Simulation summary

Formula; Symmetry; System; Functional; Remark; Substitution energy [eV]
Hf2Zr3TiN6; C2/m, no. 12; substitutional scandium impurity at the hafnium site (Sc_{Hf}), 1/6 substitution; DFT-r2SCAN; -; -0.79
dinickel germanide; P63/mmc, no. 194; substitutional iron impurity at the nickel site (Fe_{Ni}) (11-fold site), 1/24 substitution; DFT-r2SCAN; -; 0.76
dicobalt germanide; P4/nmm, no. 129; substitutional aluminum impurity at the germanium site (Al_{Ge}), 1/8 substitution; DFT-HSE06; doubtful; 0.14
Pt4Pd3Al; C2/m, no. 12; substitutional zinc impurity at the aluminum site (Zn_{Al}), 1/4 substitution; r2SCAN+SOC; doubtful: it includes the strain energy of another functional's geometry; 1.39
Ti10Si7; P-31m, no. 162; substitutional gallium impurity at the silicon site (Ga_{Si}) (12-fold site), 1/14 substitution; PET-MAD-S 1.6 (machine-learned potential); -; 0.79
Sc2ZnVO6; P1, no. 1; substitutional nitrogen impurity at the oxygen site (N_{O}) (site 3 of 6), 1/18 substitution; DFT-r2SCAN; -; 3.61
L10 AuCu; -; substitutional molybdenum impurity at the copper site (Mo_{Cu}), 1/16 substitution; MACE-MPA-0 (machine-learned potential); -; 1.79
RuAl2; Fddd; Au substituting for Al, 1 in 16; DFT-PBEsol; -; 1.98
AgNCO; P21/m, no. 11; substitutional tantalum impurity at the silver site (Ta_{Ag}), 1/8 substitution; HSE06+D3(BJ); -; 2.83
La2Ni3P4; P-4m2; Mn substituting for Ni (site 3 of 3), 1 in 12; MACE-MPA-0 (machine-learned potential); -; 1.07
Nb2Ir2GaBi; Fdd2, no. 43; substitutional palladium impurity at the iridium site (Pd_{Ir}), 1/8 substitution; SCAN+rVV10; doubtful: it includes the strain energy of another functional's geometry; 1.42
titanium triselenide; P21/m, no. 11; substitutional tellurium impurity at the selenium site (Te_{Se}) (site 3 of 3), 1/24 substitution; DFT (LDA); doubtful: it includes the strain energy of another functional's geometry; 0.66